First-principles data

r2SCAN+rVV10 gives the reaction SiH2* → Si* + H2(g) (elimination from an adsorbed fragment; the group's H leaves with one of its own H atoms) bridging neighbouring atoms of two dimers in one row (Si and Si) on clean Si(001)-(2×1) apart from the reaction site (surface cell area 2.36 nm²) (remark: the reference surface relaxed to a lower form) a ΔZPE‡ of -0.12 eV and a zero-point energy correction to the reaction energy to the separated products of -0.15 eV. r2SCAN+rVV10 gives the etch step (*O)3Si(OH) + COF2(g) → (*O)3SiF + COF(OH)(g) (COF2 replacing OH) on α-cristobalite SiO2(101) with 4.9 single silanols per nm² (1.63 nm² cell) a zero-point energy contribution to the activation energy from the adsorbed state of -0.01 eV, a zero-point contribution to the energy of the transition state above the separated reactants of 0.02 eV, a zero-point vibrational energy correction to the adsorption energy before reaction of 0.03 eV and a zero-point energy correction to the reaction energy, from separated reactants to separated products of 0.04 eV.